{"formula": "Hg2O", "sg": "P3121", "xc": "r²SCAN+rVV10", "bulk modulus B [GPa]": 44}
{"formula": "Ag1 Br1 Cl2 Rb1", "sg": "I4/m, tetragonal", "xc": "HSEsol", "E_form [eV per atom]": -1.07}